zincblende Al0.75Sc0.25N containing substitutional Si (8.33 at.%, cation basis) and C (8.33 at.%, anion basis), stress-free, one quasi-random Al32Sc12Si4C4N44 cell
functional: DFT (LDA)
remark: not checked against measurements
lattice constant a: 4.457 Å

polar orthorhombic (Pca21) Hf0.5Zr0.5O2 with Sr on 6.25% of the cation sites and W on 6.25% of the cation sites, stress-free, one quasi-random Hf14Zr14Sr2W2O64 cell, single domain, axis 1 the long one and 3 along the polarization as counted from fluorite
functional: DFT-PBEsol
remark: not checked against measurements
elastic constant C44: 78 GPa
elastic constant C55: 74 GPa
elastic constant C66: 109 GPa

bare Ta(110), W atom (in C4O4W; bonded to 4 C, and to 2 Ta of the surface) of the adsorbed product of the step W(CO)5* → W(CO)4* + CO* (earlier: W(CO)6 dissociates at its bond to CO), coverage 0.81 per nm²
functional: r²SCAN on r²SCAN+rVV10 geometries
remark: the product may have lower forms
Bader charge of W (ground state): 1.14 e
Bader charge of W (with the core hole, counting its charge): 0.71 e
adsorbate's gain of Bader electrons with the core hole (which overstates the charge transfer): 1.07

amorphous ternary oxide containing indium and gallium in a mole ratio of 3 to 1, In atom (bonded to 6 O; 2.36 Å from the defect) at interstitial H (charge -1; as a hydroxyl; nearest metals In at 2.3 Å, In at 2.4 Å, In at 2.7 Å, In at 2.9 Å and In at 2.9 Å)
functional: HSE06 on r²SCAN geometries
remark: such values missed their lab check, which had only other elements; a learned potential made the glass; metals trap two of the electrons, and in HSE06 such forms are almost never as stable as charge +1; the sign means little, as η is near 1
quadrupole coupling C_Q of ¹¹⁵In: 146 MHz

a 4-atom Fe cluster on α-cristobalite SiO2(101) with 4.9 single silanols per nm², lowest heaped or upright form
functional: r²SCAN+rVV10
remark: may include a change of the surface itself
shortest Fe-Fe distance within the cluster: 2.23 Å
shortest distance to a surface O atom: 2.06 Å
net Bader charge on the cluster: 0.18 e
net Hirshfeld spin moment on the cluster: 13.7 μB
adhesion energy against the free cluster frozen in this shape (positive if bound): 1.18 eV

OCFO(ads) → CO2(ads) + F(ads) on the Ir(100) surface
functional: optB88-vdW//rev-vdW-DF2
remark: the same calculation in rev-vdW-DF2 missed its lab check; the saddle is mainly another motion than the bond's breaking
activation barrier from the adsorbed reactant: 0.95 eV

the reaction Rh(cod)* → Rh* + cod* on Rh(100), cod: 1,5-cyclooctadiene
functional: r²SCAN+rVV10//rev-vdW-DF2
remark: the same calculation in rev-vdW-DF2 missed its lab check; the path may rise further; only an estimate, as no saddle converged
activation barrier from the adsorbed reactant: 1.46 eV

single Sc atom on free-standing monolayer 1H-MoSe2 with one Se of the top layer substituted by O
functional: HSE06+rVV10 on r²SCAN+rVV10 geometries
remark: not checked against measurements; a trap on the path costs more to leave; from below, a trap on the path costs more to leave
barrier to pass through the sheet from where it lands (from above): 2.34 eV
barrier to pass through the sheet from where it lands (from below): 0.85 eV